Simulation summary

PBEsol run on CrPt5 [Pm], -1.2% uniaxial strain along [010] finished: longest center-to-vertex distance in the Pt coordination polyhedron = 2.904 Å, average lateral strain = 0.368 %
PBEsol run on PtNi [Pmmn, No. 59], uniaxial strain ε = +1% along [001] finished: longest center-to-vertex distance in the Pt coordination polyhedron = 2.778 Å, average lateral strain = -0.382 %